Calculated properties

We ran PBEsol (partly with r2SCAN force constants) + T-matrix and Boltzmann transport on W at the Si position (WSi) in 4H-carborundum (4H phase, k site of the Si sublattice, +1 charge state, spin moment 1 μB, excluding scattering by free carriers, isotropic average) (remark: the same calculation in r2SCAN missed its lab check on dopants that give free carriers; the defect's scattering is probably a little low; leaves out scattering by the defect's spin or reorientation; rough, as it's largely extrapolated to long waves; rough, as its electronic state depends on the k-points; the force constants are rough; sensitive to a small gap between the defect's levels) and found that its 300 K lattice thermal conductivity at a defect density of 1E21 cm-3 is 23.5 W/(m K).